Rb2ThSnS4 (P2/m), Na substituting for Rb (site 2 of 2), 1 in 8 | r2SCAN+rVV10 | energy of substitution 0.7 eV
Ge1 Si9 Sn2 (Pmm2, orthorhombic), Si-site P (site 4 of 9), substituted fraction x = 1/36 | HSE06 (remark: doubtful: it includes the strain energy of another functional's geometry) | energy of substitution 0.5 eV
W (Im-3m, cubic), substitutional Y impurity, substituted fraction x = 1/32 | r2SCAN | energy of substitution 2.3 eV
clinopyroxene MgGeO3, Mg-site Sc (site 2 of 2), substituted fraction x = 1/8 | PBEsol | energy of substitution -0.6 eV